## diamond-cubic Ge (space group Fd-3m), Ta on Ge's site, at the measured lattice, charge -1, spin 1, about Td symmetry, nucleus: Ge with 4 Ge at 2.44 to 2.45 Å, 4.03 Å from the atom with the most spin, mean of 12 alike
DD-PBE0 on HSE06 geometries results
net spin on the atom (in its Voronoi cell): 0.017 electrons

## gaseous [MgBr2]2, name: magnesium dibromide dimer
binary-encounter-Bethe (BEB) theory on G0W0 levels//ωB97X-D3(BJ) results
remark: not checked against measurements
electron energy at the peak of the ionization cross section: 58 eV

## N_O near the SiO2/Al0.25Ga0.75N polar-face interfaces, 5.5 Å into the amorphous SiO2 from interface 2, the N face, (000-1), of Al0.25Ga0.75N against SiO2, at a site bonded to 2 Si
r2SCAN results
remark: one site in one model; its depth differs with its charge; the same calculation in HSE06 missed its lab check
transition level above valence band of Al0.25Ga0.75N (0/-1): 2.14 eV

## amorphous In-Ga mixed oxide with a molar In-to-Ga ratio of 2:1, O atom (bonded to 4 In at 2.17 to 2.29 Å), defect-free, quenched sample 7
r²SCAN with semicore states results
remark: such values missed their lab check; a learned potential made the glass
quadrupole coupling C_Q of ¹⁷O: -2.12 MHz